{"compound": "CH3CHI(ads) on PhEt/Mo(110) (PhEt coverage 1.7 nm⁻²)", "system": "1.75 nm² cell, PhEt: ethylbenzene", "method": "rev-vdW-DF2", "remark": "an adsorbed state may be short-lived; the search may have missed a lower arrangement of the layer", "net QTAIM charge on the adsorbate [e]": -0.47, "change in surface work function after adsorption [eV]": 0.18, "highest-frequency harmonic mode of the adsorbate [1/cm]": 2970}
{"compound": "N-precovered Ir(111) (5.8 N per nm²) with adsorbed Ir(C2H4)", "system": "slab cell with a surface area of 1.03 nm²", "method": "rev-vdW-DF2", "net QTAIM charge on the adsorbate [e]": 0.75, "change in surface work function after adsorption [eV]": -1.07, "highest-frequency harmonic mode of the adsorbate [1/cm]": 3115}